DFT results

Q: What does PBEsol give for C substituting for Ge (site 2 of 6) in Sn3Ge6Si [Cm] (1 in 18)?
A: The substitution energy is 2.3 eV.

Q: What does PBEsol give for Ti_In (site 1 of 2) in YScInN₃ [C2, no. 5] (1 in 6)?
A: The substitution energy is -3.3 eV.

Q: What does r2SCAN give for Sb_P in Rh₄SiP [R-3m, no. 166] (1 in 4)?
A: The substitution energy is 2.1 eV.

Q: What does PET-OMat-S (machine-learned potential) give for Hf_Ta (site 1 of 2) in TaIr [Pmma, no. 51] (1 in 12)?
A: The substitution energy is -0.4 eV.

Task: estimate the AM05 result for Au_Co in SrCo₂Al₉ [P6/mmm, no. 191] (1 in 4) (remark: doubtful: it includes the strain energy of another functional's geometry).
Answer: substitution energy 1.9 eV

Q: What does r2SCAN give for Pb substituting for Ga (6-fold site) in KGa3 [F222] (1 in 18)?
A: The substitution energy is 1.0 eV.

Q: What does PBEsol+D3(BJ) give for Na_Li in LiBaSb [P6₃/mmc, no. 194] (1 in 8) (remark: doubtful: it includes the strain energy of another functional's geometry)?
A: The substitution energy is 0.5 eV.

Task: estimate the LDA result for As_S (next to 2 Sn and 1 Zr) in ZrTiSn₂S₈ [P2/m, no. 10] (1 in 16) (remark: doubtful: it relaxed to a cell whose proportions differ from the given one's by over 8%).
Answer: substitution energy 1.9 eV

Task: estimate the HSE06 result for Al substituting for Si in BaIr4Si4 [I4/m] (1 in 12).
Answer: substitution energy 0.1 eV

Task: estimate the HSE06 result for Fe_Zn in KLiZnO₂ [C2/m, no. 12] (1 in 6) (remark: doubtful: it includes the strain energy of another functional's geometry).
Answer: substitution energy 0.0 eV

Task: estimate the r2SCAN result for Ga substituting for Si (site 1 of 2) in La2PtAl6Si4 [R-3m] (1 in 16).
Answer: substitution energy 0.0 eV

Q: What does TM give for Mo_Al (next to 6 Al and 6 Co) in Co₂Al₅ [P6₃/mmc, no. 194] (1 in 20) (remark: doubtful: it includes the strain energy of another functional's geometry)?
A: The substitution energy is 1.6 eV.

Q: What does HSE06 give for Au_Ag (6-fold site) in Ca₃Ag₈ [Im-3m, no. 229] (1 in 32)?
A: The substitution energy is -0.6 eV.

Q: What does PBEsol give for Al_Mg in pyrite-type magnesium peroxide (1 in 16)?
A: The substitution energy is 1.1 eV.

Task: estimate the r2SCAN+D3(BJ) result for Mg_Ga in InGa₂As₂Sb [I-4m2, no. 119] (1 in 10) (remark: doubtful).
Answer: substitution energy 0.1 eV

Q: What does vdW-DF-cx give for Pb substituting for Al in Pt3Al [P4/mbm] (1 in 8) (remark: doubtful: it includes the strain energy of another functional's geometry)?
A: The substitution energy is 2.9 eV.